tetragonal Mg2Ir5NiB2 [P4/mbm, No. 127] / r2SCAN+rVV10 (remark: doubtful: it includes the strain energy of another functional's geometry) / energy of formation: -0.4 eV per atom
ZrN [P63/mmc] / MACE-MPA-0 (machine-learned potential) / energy of formation: -1.7 eV per atom [measured: ZrN (Fm-3m): formation enthalpy -87 kcal/mol (298 K)]